RuNi6Ca3B2 in R-3m; r2SCAN, from the optical spectrum; ω_p,intra: 2.95 eV
Pt2ZrLi in P4/mmm; r2SCAN, from the optical spectrum; ω_p,intra: 5.06 eV
LuNiCu4 in F-43m; r2SCAN, from the optical spectrum; ω_p,intra: 4.59 eV
Be2Y3Si4 in P-62m; r2SCAN, from the optical spectrum; ω_p,intra: 3.75 eV
Y2MgRu2 in Immm; r2SCAN, from the optical spectrum; ω_p,intra: 3.57 eV
AlAu2Ti2 in I4/mmm, wavelength: 300, thickness: 10; PBEsol, from the optical spectrum; ω_p,intra: 3.71 eV
SnTh2Te in Fm-3m; r2SCAN+rVV10, from the optical spectrum; ω_p,intra: 3.49 eV
InCa in Pm-3m; r2SCAN, from the optical spectrum; ω_p,intra: 6.38 eV
TaCsTe3 in P63/mmc; r2SCAN+rVV10, from the optical spectrum; ω_p,intra: 1.17 eV
BeZrP in P4/nmm, wavelength: 633, thickness: 10; PBEsol, from the optical spectrum; ω_p,intra: 5.80 eV
SnAuSb in P63/mmc; r2SCAN, from the optical spectrum; ω_p,intra: 5.69 eV
NbTa2 in I4/mmm; r2SCAN, from the optical spectrum; ω_p,intra: 8.31 eV
Nb2Sb2S4F in R-3m; r2SCAN, from the optical spectrum; ω_p,intra: 4.62 eV
scandium diiodide in P-3m1, wavelength: 633, thickness: 10; PBEsol, from the optical spectrum; ω_p,intra: 3.22 eV
InMgLi in Pmma, wavelength: 250, thickness: 10; PBEsol, from the optical spectrum; ω_p,intra: 5.88 eV
GaCaN in P4/nmm; r2SCAN+rVV10, from the optical spectrum; ω_p,intra: 4.25 eV
Pt2BaSb2 in P4/nmm; r2SCAN, from the optical spectrum; ω_p,intra: 4.26 eV
Cu4SrAs2 in R-3m; r2SCAN, from the optical spectrum; ω_p,intra: 2.89 eV
NiScSi2 in Cmcm; r2SCAN, from the optical spectrum; ω_p,intra: 4.59 eV
BeWB in P-6m2; r2SCAN, from the optical spectrum; ω_p,intra: 6.68 eV
Pb2InRh3 in P-6m2, wavelength: 633, thickness: 10; r2SCAN+rVV10, from the optical spectrum; ω_p,intra: 4.49 eV
AuGa2Al3 in Cmcm, wavelength: 300, thickness: 10; PBEsol, from the optical spectrum; ω_p,intra: 6.74 eV
NiAs-type titanium monoantimonide; r2SCAN, from the optical spectrum; ω_p,intra: 2.93 eV
SnSbTe2 in R-3m; r2SCAN, from the optical spectrum; ω_p,intra: 7.42 eV